Simulation summary

Crystal & Space group & Method & Remark & Energy of formation [eV per atom] \\
\hline
YZn3Ru2 & Cmmm & HSE06 hybrid DFT & - & -0.2 \\
Ba2LiNS & P4/mmm & PET-OMat-S (machine-learned potential) & - & -1.0 \\
Pd2PtSc & P4/mmm & AM05 & - & -0.9 \\
ScInB2N4 & I-42m & BEEF-vdW & - & -0.3 \\
CdZn3Te4 & P-43m & BLYP & - & -0.6 \\
PbCl3 & Fm-3m & vdW-DF3-opt2 & doubtful: it includes the strain energy of another functional's geometry & -0.9 \\
Cu2Rh4Sc2B & I4/mmm & MS1 & doubtful: it includes the strain energy of another functional's geometry & -0.7 \\
Ge2C3 & C2/m & HSE06 hybrid DFT & - & 1.0 \\
BiNaK2 & P63/mmc & HSE06 hybrid DFT & - & -0.5 \\
Ga3Ag & P4/mmm & DFT-LDA & - & 0.0 \\
PdCoTi4 & Cmmm & OFR2 & - & -0.3 \\
ordered Ca2Se0.5S2.5 & Cm & PET-OMAD-S (machine-learned potential) & - & -1.6 \\
AlRh2Cu & Fm-3m & OFR2 & - & -0.5 \\
MoSeTe & R3m & r2SCAN+rVV10 & - & -0.5 \\
ordered WS1.75Se0.25 & Cm & PET-MAD-S 1.6+D3(BJ) (machine-learned potential) & - & -1.0 \\
NiCo2RuSi8 & P4/mmm & PET-OMat-S (machine-learned potential) & - & -0.4 \\
OsOBr2 & Immm & vdW-DF-cx & - & -0.9 \\
ordered In0.25Ga0.75As & P-43m & DFT (PBEsol) & - & -0.3 \\
Ti2Pt2GeSi & R3m & rev-vdW-DF2 & - & -0.9 \\
Ga2In2BAs5 & I-4m2 & LAK & doubtful: it includes the strain energy of another functional's geometry & -0.2 \\
RuOsSrO6 & P312 & MACE-MPA-0 (machine-learned potential) & - & -1.7 \\
Sn6Se2TeS3 & C2 & PET-MAD-S 1.6 (machine-learned potential) & - & -0.4 \\
BiAlO3 & C2/m & r2SCAN+D3(BJ) & - & -2.3 \\
ordered Ba0.2Ca0.8O & C2/m & DFT (PBEsol) & - & -2.9 \\